DFT results

| formula | space group | system | theory | net magnetization [μB/atom] |
|---|---|---|---|---|
| Co3Ni4Cu3 | No. 156 | (0001) in-plane biaxial strain of -2% | DFT-r2SCAN | 0.80 |